Simulation summary

PW91 run on cubic aluminium [No. 225] finished: DOS within ~0.2 eV of E_F = 0.396 states/eV per atom, average electron speed at the Fermi level = 15.12 10⁵ m/s, G_VRH = 29.22 GPa, isotropic Young's modulus in the Voigt–Reuss–Hill (VRH) scheme = 77.60 GPa, C11 = 109.6 GPa, C12 = 57.95 GPa; vs measured: shear modulus = 25 GPa, Young's modulus = 68.9 GPa (fcc, 298 K), C11 = 108 GPa (fcc), C12 = 61 GPa (fcc, single crystal, 298 K)
DFT-LDA run on rhombohedral PbSnPBi [No. 160] finished: ΔE_f = 0.27 eV per atom